First-principles data

| compound | case | functional | remark | result |
|---|---|---|---|---|
| amorphous In-Ga-Zn oxide (In:Ga:Zn = 2:3:1) | Ga atom (bonded to 4 O; 2.89 Å from the defect) at interstitial H (charge -1; as H on metal; nearest metals Ga at 1.6 Å, In at 1.9 Å, Ga at 2.9 Å, In at 3.3 Å and Ga at 3.4 Å) | LAK on r2SCAN geometries | such values missed their lab check; a learned potential made the glass; usually not the lowest form at this charge; includes a lasting rearrangement of the glass | quadrupole interaction constant C_Q of the ⁷¹Ga nucleus 16.0 MHz |
| gaseous ScI2(OH) | name: hydroxodiiodoscandium | G0W0@ωB97X-D3(BJ)//ωB97X-D3(BJ) | not checked against measurements | binding energy of occupied level 1 counted down from the HOMO, degenerate levels counted once 9.6 eV; binding energy of occupied level 2 counted down from the HOMO, degenerate levels counted once 10.0 eV; binding energy of occupied level 3 counted down from the HOMO, degenerate levels counted once 10.5 eV; binding energy of occupied level 4 counted down from the HOMO, degenerate levels counted once 11.1 eV; binding energy of occupied level 5 counted down from the HOMO, degenerate levels counted once 12.8 eV; binding energy of occupied level 6 counted down from the HOMO, degenerate levels counted once 17.4 eV |